[rev-vdW-DF2//r²SCAN+rVV10] methylated amorphous SiO2 as a model for SiOCH, with 2.8 Si–CH3 nm⁻² and 1.4 OH nm⁻², butyltrihydroxysilane adsorbed, 1.45 nm² cell (remark: not checked against measurements; one patch of a glass that a learned potential made; the slab may have a lower form): E_ads of the molecule (negative = bound) = -1.06 eV
[r²SCAN+rVV10] bare Ru(0001) surface, tricarbonyl(trimethylenemethane)ruthenium adsorbed on a full inhibitor layer of iodoethane (bound by EtI → C2H4* + I* + ½ H2; 2.5 per nm²), less one molecule per cell,, 1.57 nm² cell (remark: not checked against measurements; the inhibitors move aside, over an unknown barrier): E_ads of the molecule (negative = bound) = -3.47 eV
[optB88-vdW//r²SCAN+rVV10] amorphous Si3N4 film surface with NH2 and NH site densities of 4.3 and 4.3 nm⁻², respectively, HfI4 adsorbed on a full inhibitor layer of acetylacetone (enol) (bound by Hacac + NH2* → C5H7O2* + NH3; 3.4 per nm²), less one molecule per cell,, 1.16 nm² cell (remark: not checked against measurements; one patch of a glass that a learned potential made; the slab has a lower form): E_ads of the molecule (negative = bound) = -1.67 eV